DFT results

crystal	symmetry	system	theory	remark	result
tetragonal Mo6PtNi	P4/mmm, tetragonal	point defect V_Ni[0], 32-site supercell	PBEsol	-	density of states within about 0.4 eV of the Fermi level 0.897 states/eV per atom
Zr2RuZn	P4/mmm	-	r2SCAN	-	density of states within about 0.4 eV of the Fermi level 0.493 states/eV per atom
rhombohedral LaAg2Zn	R-3m, rhombohedral	point defect Zn_La[0], 32-site supercell	vdW-DF-cx	-	density of states within about 0.4 eV of the Fermi level 0.590 states/eV per atom
USi3	Pm-3m	-	LDA+SOC	-	density of states within about 0.4 eV of the Fermi level 0.868 states/eV per atom
hexagonal PdNi5	P-62m, hexagonal	point defect Ag_Ni (next to 9 Ni and 3 Pd), substituted fraction x = 1/30	PBEsol	-	density of states within about 0.4 eV of the Fermi level 1.586 states/eV per atom; spin polarisation near the Fermi level -71.37 %; net spin moment of the cell 21.69 μB; largest spin moment on one atom 0.737 μB
(100)-oriented orthorhombic perovskite NaOsO3 surface	-	d_slab = 8.0 Å	vdW-DF-cx	-	density of states within about 0.4 eV of the Fermi level 0.591 states/eV per atom
tetragonal Zr2Zn3	P4/mbm, tetragonal	point defect V_Zr[0], 30-site supercell	optB88-vdW	-	density of states within about 0.4 eV of the Fermi level 0.704 states/eV per atom
Pu2Ir3Rh3B4	P6/mmm	Y substituting for Pu (next to 6 B, 2 Pu and 12 Rh), 1 in 4	BEEF-vdW	-	density of states within about 0.4 eV of the Fermi level 0.965 states/eV per atom; spin polarisation near the Fermi level 60.51 %; net spin moment of the cell 14.85 μB; largest spin moment on one atom 5.095 μB
tetragonal CaIrFeGe2	I-4m2, tetragonal	point defect Ba_Ca, substituted fraction x = 1/5	r2SCAN	-	density of states within about 0.4 eV of the Fermi level 0.559 states/eV per atom; spin polarisation near the Fermi level -11.74 %; net spin moment of the cell 13.4 μB; largest spin moment on one atom 2.821 μB
Nb4BSi	P4/mcc	W substituting for Nb, 1 in 16	r2SCAN	doubtful: the cells may differ in a second way, such as a distortion that only some of them made, so their differences needn't come from the stated change	density of states within about 0.4 eV of the Fermi level 0.461 states/eV per atom
orthorhombic Ba2CuO3	Immm, orthorhombic	point defect Y_Ba, Y doping level: 10%	r2SCAN	-	density of states within about 0.4 eV of the Fermi level 0.173 states/eV per atom
tetragonal ScSbS	P4/nmm, tetragonal	-	LDA	doubtful	density of states within about 0.4 eV of the Fermi level 0.089 states/eV per atom
tetragonal TiNb2Mo5	I4/mmm, tetragonal	-	WC	-	density of states within about 0.4 eV of the Fermi level 0.787 states/eV per atom
δ-Pd2Al3	-	point defect Nb_Pd, substituted fraction x = 1/18	HISS	-	density of states within about 0.4 eV of the Fermi level 0.247 states/eV per atom
rhombohedral manganese(II) selenide	R-3m, rhombohedral	-	AM05	not the ground state	density of states within about 0.4 eV of the Fermi level 0.765 states/eV per atom; spin polarisation near the Fermi level -14.92 %; largest spin moment on one atom 3.782 μB
orthorhombic Mn2Co3Ge	Cmmm, orthorhombic	-	TASK	-	density of states within about 0.4 eV of the Fermi level 0.667 states/eV per atom; spin polarisation near the Fermi level -27.76 %; largest spin moment on one atom 3.644 μB
rhombohedral CuGaSn2O6	R3, rhombohedral	-	AM05	-	density of states within about 0.4 eV of the Fermi level 0.625 states/eV per atom
hexagonal Co2Al5	P63/mmc, hexagonal	point defect Ga_Al (next to 10 Al and 3 Co), substituted fraction x = 1/20	HSE06	-	density of states within about 0.4 eV of the Fermi level 0.145 states/eV per atom
Sc2ZrGaN	P4/mmm	neutral Zr vacancy, 30-atom cell	HSE12s+SOC	-	density of states within about 0.4 eV of the Fermi level 0.409 states/eV per atom
tetragonal YRh4Ge2	P42/mnm, tetragonal	point defect Pt_Rh, substituted fraction x = 1/16	HSE06	-	density of states within about 0.4 eV of the Fermi level 0.441 states/eV per atom
beta-copper(II) orthovanadate	-	point defect F_O (site 1 of 4), substituted fraction x = 1/16	PBEsol	not the ground state	density of states within about 0.4 eV of the Fermi level 0.311 states/eV per atom; largest spin moment on one atom 0.565 μB
tetragonal Ta2Mn	I4/mmm, tetragonal	point defect V_Ta[0], 27-site supercell	r2SCAN	-	density of states within about 0.4 eV of the Fermi level 0.656 states/eV per atom
tetragonal TaCuAl6	P4/mmm, tetragonal	-	r²SCAN-L	-	density of states within about 0.4 eV of the Fermi level 0.501 states/eV per atom
tetragonal Ta2Co	I4/mcm, tetragonal	-	MN15-L	-	density of states within about 0.4 eV of the Fermi level 0.866 states/eV per atom
orthorhombic Y2Au4Zn5	Fmmm, orthorhombic	point defect V_Zn[0] (site 1 of 3), 33-site supercell	HSE06	-	density of states within about 0.4 eV of the Fermi level 0.303 states/eV per atom
SrCa2Mg9	R-3m	-	PBEsol+SOC	-	density of states within about 0.4 eV of the Fermi level 0.620 states/eV per atom
tetragonal VW2Pd12	I4/m, tetragonal	-	r2SCAN	-	density of states within about 0.4 eV of the Fermi level 0.741 states/eV per atom; energy of mixing from VPd4 and WPd4 in the I4/m structure -0.935 meV/atom
tetragonal MnGaGe	P4/nmm, tetragonal	point defect Pb_Ge, substituted fraction x = 1/8	r2SCAN	-	density of states within about 0.4 eV of the Fermi level 0.448 states/eV per atom; spin polarisation near the Fermi level -24.74 %; net spin moment of the cell 25.91 μB; largest spin moment on one atom 3.374 μB
orthorhombic Si4C3Ge	Pmn21, orthorhombic	-	HSE06	-	density of states within about 0.4 eV of the Fermi level 0.098 states/eV per atom
triclinic La8SiGeP4Se2	P-1, triclinic	-	optPBE-vdW	-	density of states within about 0.4 eV of the Fermi level 0.359 states/eV per atom
trigonal NbMoCoAl9	P312, trigonal	point defect Zn_Al (site 3 of 4), substituted fraction x = 1/27	r2SCAN	-	density of states within about 0.4 eV of the Fermi level 0.628 states/eV per atom
triclinic AuCuSn2	P1, triclinic	point defect Ga_Sn (site 3 of 6), substituted fraction x = 1/12	PBEsol	-	density of states within about 0.4 eV of the Fermi level 0.351 states/eV per atom